First-principles data

- AgSb2Te4 [R-3m]: HSE06+D3(BJ) (remark: doubtful: it includes the strain energy of another functional's geometry) formation energy -0.09 eV per atom
- IrPdGe2 [Pmn21]: LAK (remark: doubtful: it includes the strain energy of another functional's geometry) formation energy -0.33 eV per atom